Calculated properties

[RPBE] As2SeS2, ultrathin sheet: electron effective mass = 1.16 m₀
[r2SCAN] Au2BiScO4 in P-3m1, on the lattice of Au2BiGaO4: electron effective mass = 0.44 m₀